Task: estimate the evGW0@r²SCAN result for orthorhombic CaHf2O6Zn [Imm2].
Answer: computed band gap 5.22 eV

Q: What does PBEsol0 give for BiNbO4 [Cmc21] (+1% biaxial strain in the (001) plane)?
A: The computed band gap is 4.24 eV.
When unstrained BiNbO4 (phase not stated) is measured, the band gap is 3.5 eV.

Task: estimate the HSE06 result for orthorhombic Ca2GePd4Sb2Si [Amm2] (cell parameters taken from Ca2Pd4SiGeAs2).
Answer: computed band gap 0.00 eV

Task: estimate the MVS result for orthorhombic Nb5Pt [Cmmm].
Answer: computed band gap 0.00 eV